Simulation summary

GGA-PBEsol predicts that a free-standing 2D crystal of ordered Sn0.5Ge0.5STe0.25Se0.75 (under an in-plane biaxial strain of +1.6%) (remark: doubtful: the k-mesh, or the interpolation on it, may be too coarse) has an electron work function of 5.76 eV.

GGA-PBEsol predicts that a free-standing 2D crystal of TiSeTe has an electron work function of 5.26 eV.

PBEsol+SOC gives a free-standing 2D crystal of TiGePTe2 (under an in-plane biaxial strain of -1%) (remark: doubtful) an electron work function of 4.86 eV.

GGA-PBE predicts that a free-standing 2D crystal of ordered NbSeS0.5Te0.5 (uniaxial strain of +2% in the sheet plane, transverse to the shortest primitive vector, no Poisson relaxation) (remark: doubtful) has an electron work function of 5.27 eV.